{"compound": "NbTaP2", "space_group": "Pmmn", "method": "WC", "density of states N(E) averaged over approximately EF ± 0.2 eV [states/eV per atom]": 0.617}